Simulation summary

gaseous V(NH2), name: amidovanadium by ωB97M-V//ωB97X-D3(BJ) → V 4s weight in the excess-electron MO of the relaxed anion 74 %, fraction of the relaxed anion's excess-electron orbital outside the occupied free-atom shells 20 %, RMS radius of the excess-electron orbital in the relaxed anion 2.8 Å